DFT results

Within transition-state theory on rev-vdW-DF2//r2SCAN+rVV10 (no better than guessing on published processes), the initial uptake of HfCl4 after the inhibitor 3-hexyne (100 Pa; a layer with a one-molecule gap in each cell wherever it stays) on bare Mo(110) as against amorphous SiO2 with 4.1 × 10¹⁴ OH/cm² (precursor supplied at 10 Pa) (remark: this method missed its lab check on sticking probabilities; first steps on ideal surfaces, not a film's selectivity; one patch of a glass that a learned potential made; the slab has a lower form; this approach missed its lab check on selectivity; uptake on Mo(110) is rough) is found to have a log10 of the uptake selectivity for Mo(110) over SiO2 (ratio of rates) at 150 °C of -3.9, a log10 of the uptake selectivity for Mo(110) over SiO2 (ratio of rates) at 250 °C of -3.5 and a log10 of the uptake selectivity for Mo(110) over SiO2 (ratio of rates) at 350 °C of -3.1. Within transition-state theory on optB88-vdW//r2SCAN+rVV10, HfCl4 adsorbed on a full inhibitor layer of (dimethylamino)trimethylsilane (bound by SiMe3(NMe2) + H* → SiC3H9* + C2H7N; 2.0 per nm²), less one molecule per cell, on β-Si3N4(0001) surface terminated with 6.0 OH nm⁻² and 6.0 NH nm⁻² (in-plane cell area 1.50 nm²) (remark: not checked against measurements; the slab has a lower form; with estimated vibrations) is found to have an activation energy for molecular desorption from the Arrhenius equation at 250 °C of 1.88 eV, a log10 of the first-order rate constant for molecular desorption in s⁻¹ at 150 °C of -4.3, a log10 of the first-order rate constant for molecular desorption in s⁻¹ at 250 °C of 0.0 and a log10 of the first-order rate constant for molecular desorption in s⁻¹ at 350 °C of 2.9.